Task: estimate the PBEsol ΔSCF on HSE06 geometries result for a Hf atom (bonded to 1 H at 2.06 Å and 7 O at 2.08 to 2.48 Å; bonded to the added H; 4.0 Å into the monoclinic HfO2 from the interface) at interstitial H (charge -1; 4.2 Å into the monoclinic HfO2 from the interface) in a stack of interface model of monoclinic HfO2(001) on a-SiO2 (remark: atoms' shifts narrowly missed their lab check; one small model of the interface; the frozen core made Hf's shifts 21% too large in test molecules).
Answer: Hf 4f BE shift vs. the same atom without the defect -0.15 eV, initial-state term of ΔE_B(Hf 4f) relative to the same atom in the defect-free model -0.04 eV and ΔE_B^final(Hf 4f), screening term only, vs. the same atom without the defect -0.11 eV

Q: What does PBEsol ΔSCF on r2SCAN geometries give for Hf on Al's site next to Mg on Al's site in α-Al2O3 in R-3c (charge 0, atom: Hf with 6 O at 1.95 to 2.15 Å, part of the defect) (remark: such values missed their lab check, which had only other elements; the frozen core may make Hf's shifts 10 to 20% too large)?
A: The Hf 4f core-level shift with respect to Hf_Al in the +1 charge state is -0.51 eV.

Q: What does HSE06 ΔSCF on r2SCAN geometries give for In on Hf's site next to S on O's site in monoclinic HfO2 in P21/c (charge -1, on the O site with 3 Hf at 2.04 to 2.14 Å, atom: Hf with 6 O at 2.04 to 2.27 Å and 1 S at 2.53 Å, 2.5 Å from the defect) (remark: such values missed their lab check, which had only other elements; the frozen core may make Hf's shifts 10 to 20% too large)?
A: The ΔE_B(Hf 4f) relative to the perfect crystal is -0.34 eV.

Q: What does PBEsol ΔSCF on HSE06 geometries give for a Hf atom (bonded to 5 O at 1.96 to 2.17 Å and 1 Si at 3.08 Å; 1.9 Å from the defect's centre; 2.1 Å into the amorphous HfO2 from the interface) at an O vacancy (charge 0; 1.0 Å into the amorphous HfO2 from the interface) in a stack of HfO2 on Si(001) (remark: atoms' shifts narrowly missed their lab check; one small model of the interface; a final state kept from drawing electrons into an empty level; the frozen core made Hf's shifts 21% too large in test molecules)?
A: The Hf 4f BE shift vs. the same atom without the defect is 0.11 eV, the initial-state term of ΔE_B(Hf 4f) relative to the same atom in the defect-free model is 0.36 eV and the ΔE_B^final(Hf 4f), screening term only, vs. the same atom without the defect is -0.25 eV.